Calculated properties

| Compound | Symmetry | System | Method | Remark | Result |
|---|---|---|---|---|---|
| Eu3Ni2Si (europium nickel silicide) | Fd-3m | - | PBE+U | - | enthalpy of formation -0.08 eV/atom |
| MgCd2Zn2S5 (magnesium cadmium zinc sulfide) | R3m | at 4 gigapascals | PBE | - | unit cell dimension a 3.926 Å; unit-cell edge length c 48.74 Å; ρ 4.136 g/cm³; average nearest-neighbor distance 2.376 Å; minimum distance from S to its nearest neighbors 2.307 Å; first-shell S bond distance (max.) 2.503 Å |
| ordered W0.25Mo0.75S2 | Pmm2 | under biaxial strain of +1.2% in the (010) plane | PBE+D3(BJ) | - | harmonic average of the effective mass of holes over crystal directions 0.658 m_e; E_strain 3.971 meV atom⁻¹; half-trace of the in-plane stress tensor (compression negative) 3.256 GPa |
| Cu2CdGeSe4 (copper cadmium germanium selenide) | I-42m | - | r²SCAN | - | min. optical phonon freq. at Γ (imag. as negative) 46.84 cm-1 |
| Si2GeC | Cm | [010] axis strained uniaxially by +2% | PBEsol | - | D(E) averaged from about 0.2 eV below to about 0.2 eV above EF 0.170 states/eV per atom; E_strain 2.050 meV atom⁻¹; stress along the uniaxial loading direction (positive for tension) 2.317 GPa |
| caesium silver indium chloride double perovskite | - | [111] axis strained uniaxially by -1% | PBEsol | doubtful | harmonic average of the effective mass of holes over crystal directions 0.614 m_e |
| BaRuO2S | P4/mmm | - | PBE | - | enthalpy of formation -1.20 eV/atom |
| HfRuBi | P-62m | at 2 GPa | PBEsol | - | unit cell dimension a 6.834 Å; unit-cell edge length c 4.263 Å; ρ 14.12 g/cm³; average nearest-neighbor distance 2.750 Å; mean distance d_avg of the 15 nearest atoms from the Hf site 3.218 Å |
| Ir2Ag2AlAs (iridium silver aluminum arsenide) | P4mm | - | PBEsol | - | ρ 11.74 g/cm³; average nearest-neighbor distance 2.495 Å; unit cell dimension a 4.005 Å; unit-cell edge length c 6.193 Å; average distance from the Ag site to its first coordination shell 2.563 Å |
| rock-salt germanium carbide | - | - | LDA | - | bulk modulus K 192 GPa |
| PbGeO2 | P4mm | - | rev-vdW-DF2 | - | bulk modulus K 42 GPa |
| Na2InScO4 | P-3m1 | - | PBEsol | - | ρ 3.821 g/cm³; average nearest-neighbor distance 2.123 Å; unit cell dimension a 3.258 Å; unit-cell edge length c 12.76 Å; mean distance d_avg of the 2 nearest atoms from the Na site 2.108 Å |
| ScGe2NbO6 | Amm2 | - | GLLB-SC | - | calculated energy gap 4.69 eV |
| Ta2F | Fmmm | - | PBEsol | - | min. optical phonon freq. at Γ (imag. as negative) 80.42 cm-1 |
| YLuSi2O7 | C2 | - | HSE06@PBE | - | calculated minimum direct energy gap 6.617 eV |
| SnGe5Si2 | R3m | - | PET-OMat-S (machine-learned potential) | - | mean atomic volume 24.4 Å³/atom |